Calculated properties

hybrid DFT (HSE06) run on CaF2 (space group Fm-3m), La on Ca's site, in its lowest form at each charge (remark: the supercell may bias an open shell's anisotropy; not checked against measurements) finished: (+1/0) charge transition level above the VBM at -1.5% hydrostatic volume change = 8.611 eV, (+1/0) charge transition level above the VBM at +1.5% hydrostatic volume change = 8.565 eV, defect level (+1/0) above Ev with -2% biaxial strain in the (001) plane, in the energetically preferred orientation = 8.530 eV, defect level (+1/0) above Ev with +2% biaxial strain in the (001) plane, in the energetically preferred orientation = 8.371 eV, defect level E(+1/0) − Ev in the most stable orientation, uniaxially stressed along [110] to -1% strain = 8.583 eV, defect level E(+1/0) − Ev in the most stable orientation, uniaxially stressed along [110] to +1% strain = 8.562 eV
r²SCAN ΔSCF run on amorphous In-Ga-Zn oxide (In:Ga:Zn = 1:4:1), In atom (with a share of the trapped electrons; neighbours O at 2.18, 2.19, 2.23 and 2.34 Å; nearest metal Ga at 2.60 Å; 2.74 Å from the defect) at interstitial H (charge -1; as a hydroxyl; nearest metals Ga at 2.4 Å, Ga at 2.4 Å, Ga at 2.5 Å, In at 2.7 Å and In at 2.9 Å) (remark: not checked against measurements; a learned potential made the glass; metals trap two of the electrons, and in HSE06 such forms are almost never as stable as charge +1; includes a lasting rearrangement of the glass; without the cell's charged background, about 0.2 eV higher per unit of positive charge) finished: In 3d binding energy relative to the average for indium in the defect-free film = -0.06 eV
rev-vdW-DF2 run on Ti(cyclo[CCHCHCHCH])Cp adsorbed on N/Ti-terminated TiN(100) finished: shortest Ti-N distance (adsorbate Ti, surface N) = 2.25 Å, shortest Ti-Ti bond length at the adsorbate/surface interface = 3.23 Å, shortest C-Ti distance (adsorbate C, surface Ti) = 2.11 Å, shortest H-Ti distance (adsorbate H, surface Ti) = 2.11 Å, longest intra-adsorbate Ti-C bond length = 2.50 Å, maximum C-C bond length within the adsorbate = 1.44 Å
DFT (PBEsol) run on Σ5 (001) twist grain boundary in CsCl-type IrAl (remark: not checked against measurements; a lower structure may exist) finished: interfacial work of separation = 3.76 J m-2
RPBE//rev-vdW-DF2 run on SiC* on Al/Rh-terminated RhAl(110) (remark: the same calculation in rev-vdW-DF2 missed its lab check) finished: formation energy w.r.t. CH4(g) + SiH4(g) + H2(g) = 2.64 eV
rev-vdW-DF2 on r²SCAN+rVV10 geometries run on one Sr atom on free-standing graphene with a trivacancy (remark: not checked against measurements; the saddle is unconfirmed; assumes that the spin changes freely; leaving the opening costs more) finished: through-plane migration barrier across the sheet from the landing site = 3.00 eV
CCSD(T)//ωB97X-D3(BJ) run on EI fragmentation Al(CF3)2 + e⁻ → [CF3]⁺ + Al(CF3) + 2e⁻ (gas phase) (remark: not checked against measurements) finished: Eth (thermochemical, 0 K) = 10.60 eV
r²SCAN+rVV10//rev-vdW-DF2 run on the reaction SiClCH2CHCH2* → CH2CHCH2* + SiCl* on Co/Si-terminated CoSi(100) (remark: the same calculation in rev-vdW-DF2 missed its lab check; the slab's lower magnetic state isn't used) finished: barrier height from the adsorbed reactant to the transition state = 0.99 eV